First-principles data

Task: estimate the DFT-r2SCAN result for monoclinic CaCo₂N₆Y₃ (Cm, no. 8).
Answer: formation energy -1.08 eV per atom

Q: What does r2SCAN+U give for double perovskite Ca₂FeO₆W?
A: The density is 5.85 g/cm³ and the energy above competing phases is -13 meV/atom.

Q: What does DFT-r2SCAN give for MnHfS2 (P63/mmc)?
A: The formation energy is -1.35 eV per atom.

Q: What does DFT-r2SCAN give for BaCo2Se2 (I4/mmm)?
A: The largest atomic moment is 1.96 μB and the lead of parallel spins over the best other order is 10.2 meV per magnetic atom.

Task: estimate the DFT-PBE result for tetragonal AgBiOS (P4/nmm, no. 129).
Answer: density 8.29 g/cm³, energy above competing phases 25 meV/atom and cohesive energy 3.42 eV/atom

Task: estimate the DFT-r2SCAN result for tetragonal GdP₂Rh₂ (P4/nmm, no. 129).
Answer: density 8.79 g/cm³, energy above competing phases 39 meV/atom, cohesive energy 5.52 eV/atom and states at Fermi level 0.45 per eV per atom

Task: estimate the DFT-r2SCAN result for orthorhombic GeY₂Zn (Amm2, no. 38).
Answer: volume 23.3 Å³ per atom

Q: What does r2SCAN+rVV10 give for triclinic Br₇PdSi (P1̄, no. 2)?
A: The density is 4.21 g/cm³ and the cohesive energy is 2.80 eV/atom.